First-principles data

As<sub>2</sub>SO<sub>2</sub> (space group C2, No. 5), +1.5% biaxial strain in the (001) plane by PET-MAD-S 1.6+D3(BJ) (machine-learned potential) => energy relative to the unstrained cell 2.123 meV/atom, mean in-plane stress, positive in tension 1.131 GPa
V<sub>4</sub>TiC<sub>5</sub> (space group R-3m, No. 166), +2% biaxial strain in the (0001) plane, other dimensions held by PET-OMAD-S (machine-learned potential) => energy relative to the unstrained cell 13.76 meV/atom, mean in-plane stress, positive in tension 12.05 GPa
Ag<sub>7</sub>Cu (space group R-3m, No. 166), -2% biaxial strain in the (0001) plane by MEAM (force field) => energy relative to the unstrained cell 8.690 meV/atom, mean in-plane stress, positive in tension -4.517 GPa
Ba<sub>3</sub>SrMg<sub>2</sub>Si<sub>4</sub>O<sub>14</sub> (space group Cm, No. 8), +1% uniaxial strain along [010] by DFT-PBEsol => energy relative to the unstrained cell 0.517 meV/atom, uniaxial stress, positive in tension 1.222 GPa
Ba3ZrTi2O9 (space group Pmm2), +3% biaxial strain in the (010) plane, other dimensions held by MACE-MPA-0 (machine-learned potential) => energy relative to the unstrained cell 19.68 meV/atom, mean in-plane stress, positive in tension 6.775 GPa
La<sub>5</sub>Y<sub>3</sub>Sb<sub>8</sub> (space group R-3m, No. 166), +1.5% biaxial strain in the (0001) plane by hybrid DFT (HSE06) => energy relative to the unstrained cell 4.199 meV/atom, mean in-plane stress, positive in tension 1.392 GPa
Bi<sub>2</sub>Ge<sub>2</sub>O<sub>7</sub> (space group Fd-3m, No. 227), +1.2% uniaxial strain along [001] by DFT-PBEsol => energy relative to the unstrained cell 1.109 meV/atom, uniaxial stress, positive in tension 2.695 GPa
ordered PtSe<sub>0.125</sub>S<sub>0.875</sub> (space group P1, No. 1), +0.8% uniaxial strain along [010] by DFT (r2SCAN) => energy relative to the unstrained cell 0.468 meV/atom, uniaxial stress, positive in tension 1.108 GPa
Co<sub>2</sub>Al<sub>3</sub> (space group P-3m1, No. 164), -1% biaxial strain in the (11-20) plane by MEAM (force field) => energy relative to the unstrained cell 2.580 meV/atom, mean in-plane stress, positive in tension -3.114 GPa
Y<sub>3</sub>GaSe<sub>4</sub>S<sub>2</sub> (space group P1, No. 1), +3.6% biaxial strain in the (001) plane by DFT (r2SCAN) => energy relative to the unstrained cell 19.11 meV/atom, mean in-plane stress, positive in tension 3.277 GPa
GaAl<sub>7</sub>P<sub>2</sub>As<sub>6</sub> (space group Pm, No. 6), +2% biaxial strain in the (100) plane, other dimensions held by PET-MAD-S 1.6+D3(BJ) (machine-learned potential) => energy relative to the unstrained cell 9.071 meV/atom, mean in-plane stress, positive in tension 3.168 GPa
CdHg<sub>4</sub>Se<sub>3</sub>STe (space group C222<sub>1</sub>, No. 20), +2% biaxial strain in the (010) plane, other dimensions held by Stillinger-Weber (force field) => energy relative to the unstrained cell 7.680 meV/atom, mean in-plane stress, positive in tension 2.101 GPa
ordered HgSe<sub>0.75</sub>Te<sub>0.25</sub> (space group R3m, No. 160), +2% biaxial strain in the (0001) plane, other dimensions held by Stillinger-Weber (force field) => energy relative to the unstrained cell 7.850 meV/atom, mean in-plane stress, positive in tension 2.071 GPa
InGa<sub>7</sub>Te<sub>3</sub>Se<sub>5</sub> (space group P3m1, No. 156), +1.5% biaxial strain in the (0001) plane by rev-vdW-DF2 => energy relative to the unstrained cell 2.888 meV/atom, mean in-plane stress, positive in tension 1.149 GPa
tetradymite Bi<sub>2</sub>Te<sub>2</sub>S, +6.75% shear strain between [1-100] and [0001] by BEEF-vdW => energy relative to the unstrained cell 2.398 meV/atom, shear stress 0.234 GPa
AuS<sub>2</sub>Cl (space group C222<sub>1</sub>, No. 20), +1% uniaxial strain along [100] by PET-OMAD-S+D3(BJ) (machine-learned potential) (remark: doubtful: it relaxed to a cell whose proportions differ from the given one's by over 8%) => energy relative to the unstrained cell 0.768 meV/atom, uniaxial stress, positive in tension 1.107 GPa